Simulation summary

Formula, Symmetry, Case, Functional, Remark, Ballistic conductance (Fermi level shifted by -0.2 eV) [G₀], Ballistic conductance (Fermi level shifted by -0.1 eV) [G₀], Ballistic conductance (Fermi level shifted by +0.1 eV) [G₀], Ballistic conductance (Fermi level shifted by +0.2 eV) [G₀]
Mo3Al, Pm-3n, "free-standing 0.74 nm diameter [111] nanowire, 24 atoms per repeat, as Al6Mo18, 300 K, current along the wire", RPBE on rescaled r²SCAN geometries, not checked against measurements; functionals differ widely on its moments, 3.94, 3.93, 4.73, 3.39